First-principles data

According to r²SCAN+rVV10, a W atom (in Cl5W; bonded to 5 Cl, and to 3 Rh of the surface) of reacted WCl6 (split into Cl5W (on Rh) and Cl (on Rh)) on clean (111) surface of rhodium (coverage 1.01 per nm²) (remark: other products may be lower) has a shortest W–Cl bond length of 2.34 angstrom, a longest W–Cl bond length of 2.60 angstrom, a closest W–Rh contact distance to the surface of 2.41 angstrom, a d_max(W–Rh) to the surface of 2.70 angstrom and a height h above the top non-H atom of the adsorbate-free slab of 2.1 angstrom. At the r²SCAN+rVV10 level, a W atom (in Cl5W; bonded to 5 Cl, and to 3 Ir of the surface) of reacted WCl6 (split into Cl5W (on Ir) and Cl (on Ir)) on bare Ir(111) (coverage 0.98 per nm²) (remark: other products may be lower) shows a shortest W–Cl bond length of 2.33 angstrom, a longest W–Cl bond length of 2.54 angstrom, a closest W–Ir contact distance to the surface of 2.47 angstrom, a d_max(W–Ir) to the surface of 2.74 angstrom and a height h above the top non-H atom of the adsorbate-free slab of 2.2 angstrom.